Simulation summary

BaPbTi2O6 [Imm2, no. 44] was studied in SevenNet-l3i5 (machine-learned potential) (remark: doubtful: the cell and its end members may not have kept one structure), where its energy relative to the composition-weighted average of BaTiO3 and PbTiO3 in their Amm2 forms equals 1.577 meV per atom.